Task: estimate the r2SCAN result for the Σ9 (5 5 11)/(1 1 13)[1-10] asymmetric tilt grain boundary in fcc Cu (remark: not checked against measurements; may depend on the cell's size).
Answer: W_sep 3.00 J/m2